Calculated properties

Compound & Space group & Functional & Result \\
\hline
Zr3PdGa3 & C2/m & r2SCAN & ħω_p (intraband, unscreened) 2.75 eV; lowest bare plasma energy over all polarisations 2.38 eV; lowest plasmon energy ħω_pl 15.68 eV; negative of the ratio of the real to the imaginary part of the permittivity at 633 nm 0.00; solar absorptivity of the opaque material 46 %; T$_{lum}$ (film thickness 10 nm) 31 % \\
Sn$_6$AsTe$_3$Se$_2$ & C2/m & r2SCAN+rVV10 & ħω_p (intraband, unscreened) 3.83 eV; lowest bare plasma energy over all polarisations 3.62 eV; lowest plasmon energy ħω_pl 15.23 eV; negative of the ratio of the real to the imaginary part of the permittivity at 633 nm 0.31; solar absorptivity of the opaque material 35 %; T$_{lum}$ (film thickness 10 nm) 10 % \\
Sn$_2$NiTe$_2$F$_2$ & P$\bar{4}$m2 & r2SCAN & ħω_p (intraband, unscreened) 3.63 eV; lowest bare plasma energy over all polarisations 0.43 eV; lowest plasmon energy ħω_pl 1.34 eV; optical transparency window width ΔE above the plasmon 0.00 eV; solar absorptivity of the opaque material 55 %; T$_{lum}$ (film thickness 10 nm) 36 % \\
Al$_{11}$RuCa & C2/m & r2SCAN & ħω_p (intraband, unscreened) 5.01 eV; lowest bare plasma energy over all polarisations 4.08 eV; lowest plasmon energy ħω_pl 15.93 eV; negative of the ratio of the real to the imaginary part of the permittivity at 633 nm 0.42; solar absorptivity of the opaque material 28 %; T$_{lum}$ (film thickness 10 nm) 13 % \\
In$_3$Au$_4$Ag$_2$ & C2/m & r2SCAN & ħω_p (intraband, unscreened) 6.45 eV; lowest bare plasma energy over all polarisations 6.04 eV; lowest plasmon energy ħω_pl 9.78 eV; negative of the ratio of the real to the imaginary part of the permittivity at 633 nm 0.91; solar absorptivity of the opaque material 23 %; T$_{lum}$ (film thickness 10 nm) 20 % \\
Ca3Zn8Al3 & Immm & r2SCAN & ħω_p (intraband, unscreened) 4.49 eV; lowest bare plasma energy over all polarisations 3.70 eV; lowest plasmon energy ħω_pl 13.02 eV; negative of the ratio of the real to the imaginary part of the permittivity at 633 nm 0.56; solar absorptivity of the opaque material 29 %; T$_{lum}$ (film thickness 10 nm) 19 % \\
C$_6$HN$_2$OS$_4$ & Fdd2 & r2SCAN+rVV10 & ħω_p (intraband, unscreened) 0.65 eV; lowest bare plasma energy over all polarisations 0.32 eV; lowest plasmon energy ħω_pl 0.58 eV; optical transparency window width ΔE above the plasmon 1.02 eV; solar absorptivity of the opaque material 76 %; T$_{lum}$ (film thickness 10 nm) 76 % \\
Zn$_6$CaSr$_2$ & P6/mmm & r2SCAN & ħω_p (intraband, unscreened) 5.81 eV; lowest bare plasma energy over all polarisations 5.49 eV; lowest plasmon energy ħω_pl 10.63 eV; negative of the ratio of the real to the imaginary part of the permittivity at 633 nm 2.1; solar absorptivity of the opaque material 25 %; T$_{lum}$ (film thickness 10 nm) 51 % \\
InTa$_4$GeC$_2$ & P$\bar{6}$m2 & r2SCAN & ħω_p (intraband, unscreened) 4.22 eV; lowest bare plasma energy over all polarisations 2.63 eV; lowest plasmon energy ħω_pl 20.65 eV; solar absorptivity of the opaque material 44 %; T$_{lum}$ (film thickness 10 nm) 27 %; width of the hyperbolic frequency range 0.00 eV \\
ZrNiIr & P63/mmc & r2SCAN & ħω_p (intraband, unscreened) 4.44 eV; lowest bare plasma energy over all polarisations 4.18 eV; solar absorptivity of the opaque material 45 %; T$_{lum}$ (film thickness 10 nm) 21 %; average imaginary part of the interband relative permittivity (800–2500 nm) 25 \\
Sn$_2$NiZr$_3$Hf$_3$ & P$\bar{6}$2m & r2SCAN & ħω_p (intraband, unscreened) 3.74 eV; lowest bare plasma energy over all polarisations 1.99 eV; lowest plasmon energy ħω_pl 16.67 eV; solar absorptivity of the opaque material 47 %; T$_{lum}$ (film thickness 10 nm) 28 %; width of the hyperbolic frequency range 0.00 eV \\
Zn$_8$Au$_5$Ag & I$\bar{4}$ & r2SCAN & ħω_p (intraband, unscreened) 5.63 eV; lowest bare plasma energy over all polarisations 5.23 eV; lowest plasmon energy ħω_pl 11.96 eV; negative of the ratio of the real to the imaginary part of the permittivity at 633 nm 0.87; solar absorptivity of the opaque material 22 %; T$_{lum}$ (film thickness 10 nm) 17 % \\